Calculated properties

When a Sb substitutional on Te (next to 3 Hg and 1 Zn) in Cd2HgZnTe4 (P3m1, no. 156) (substituted fraction x = 1/16) is calculated with LDA (remark: doubtful: it includes the strain energy of another functional's geometry), the substitution energy E_sub is 0.90 eV.

We ran PET-OMat-S (machine-learned potential) on Fe substituting for Ru (next to 5 Pd, 3 Re and 4 Ru) in Re2Ru3Pd3 (P-1) (1 in 12) and found that its substitution energy E_sub is 0.10 eV.

When a P substitutional on Ge in GeSi3 (P3m1, no. 156) (biaxial ε∥ = -1.5% on (0001), doping level 1/9) is calculated with PW91 (remark: doubtful: it includes the strain energy of another functional's geometry), the substitution energy E_sub is 0.18 eV.

When a Hf substitutional on vanadium in cubic V3Si (substituted fraction x = 1/24) is calculated with PET-MAD-S 1.6 (machine-learned potential), the substitution energy E_sub is 1.00 eV.

When a N substitutional on C (next to 6 Ta) in HfTa3C4 (Pm-3m, no. 221) (substituted fraction x = 1/16) is calculated with PBE (remark: doubtful), the substitution energy E_sub is -0.90 eV.

We ran PBE on a Cl substitutional on S (site 4 of 7) in W2Mo2S7Se (Cm, no. 8) (substituted fraction x = 1/14) (remark: doubtful: it includes the strain energy of another functional's geometry) and found that its substitution energy E_sub is 1.46 eV.

We ran PBE+rVV10L on As substituting for Te (next to 3 W) in WMoTe4 (P-6m2) (1 in 16) (remark: doubtful: it includes the strain energy of another functional's geometry) and found that its substitution energy E_sub is 0.60 eV.

We ran LAK on Cd substituting for Na in NaLi7O4 (P-43m) (1 in 4) (remark: doubtful: it includes the strain energy of another functional's geometry) and found that its substitution energy E_sub is 3.73 eV.